| Formula | Space group | System | Functional | Remark | Density of states within about 0.4 eV of the Fermi level [states/eV per atom] |
|---|---|---|---|---|---|
| Ti6CN5 | No. 10 | - | GGA-PBEsol | - | 0.388 |
| Ti2HfMoC4 | P2/m | neutral C vacancy (next to 1 Hf, 2 Mo and 3 Ti), 32-atom cell | GGA-PBEsol | - | 0.315 |
| TaWS2Se2 | P-6m2 | As substituting for S, 25% As | WC | - | 0.435 |
| BaPbGe2O6 | No. 123 | Al incorporated on the Ge sublattice, 25% Al | PW91 | - | 0.268 |
| rock salt YAs | - | P incorporated on the As sublattice, 1 in 16 | r²SCAN | - | 0.075 |
| ScLiSn | No. 216 | neutral Sn vacancy defect, 24-atom cell | GGA-PBE | - | 0.411 |
| ordered Sn0.5Ge0.5Se2 | No. 164 | - | r²SCAN+D3(BJ) | doubtful | 0.159 |
| AgAu3Cd4Sb4 | P-43m | - | LDA | doubtful | 0.345 |